DFT results

Task: estimate the vdW-DF-cx result for Mg3LaY2Zn6In3 [C2].
Answer: calculated band gap 0.00 eV